{"compound": "ZnSrC2O6", "space_group": "R-3, No. 148", "method": "PBEsol+D3", "mean atomic volume [Å³ per atom]": 11.4}
{"compound": "SnHg4Te4Se", "space_group": "Cm, No. 8", "method": "r2SCAN", "mean atomic volume [Å³ per atom]": 35.2}